C-decorated (10-12)[1-210] symmetric tilt grain boundary in hcp Ru, interstitial occupancy, solute areal density of 5.84×10¹⁴ cm⁻² | r2SCAN | minimum C-Ru distance: 1.99 Å | Bader partial charge on the C solute: -0.75 e | additional expansion perpendicular to the boundary plane vs. the clean boundary: 0.30 Å